DFT results

r²SCAN gives AlIrRuY₂ in Imm2, No. 44 a resistivity times mean free path along worst axis of 27.1 ×10⁻¹⁶ Ω m².
r²SCAN gives Zr2Rh3Ir3 in Pmmm an elastic constant (C11) of 397 GPa, an elastic constant (C12) of 204 GPa, an elastic constant (C13) of 179 GPa, an elastic constant (C22) of 386 GPa, an elastic constant (C23) of 189 GPa and an elastic constant (C33) of 402 GPa.
r²SCAN predicts that CuMoTi₄ in P4/mmm, No. 123 has a log moment slope with log volume of 8.14 and a hydrostatic bulk modulus of 130 GPa.
r2SCAN+rVV10 gives GaLa₃Te₆ in Cmc2₁, No. 36 a nearest neighbours (Ga–Te) of 2.62 Å and a nearest neighbours (La–Te) of 3.14 Å.
r2SCAN+U gives PuO₄C in P6₃/mmc, No. 194 a mean Bader basin volume (Pu) of 16.3 Å³, a mean Bader basin volume (C) of 3.3 Å³ and a mean Bader basin volume (O) of 16.4 Å³.
r²SCAN predicts that TaNi4Ga in C2/m has a theoretical band gap with spin-orbit coupling of 0.00 eV.
r²SCAN gives Ti₄C₂As in Cmcm, No. 63 a mean Bader basin volume (Ti) of 9.9 Å³, a mean Bader basin volume (C) of 13.8 Å³ and a mean Bader basin volume (As) of 22.8 Å³.
r²SCAN predicts that Sc3TiN4 in Cmmm has a resistivity times mean free path along worst axis of 16.9 ×10⁻¹⁶ Ω m².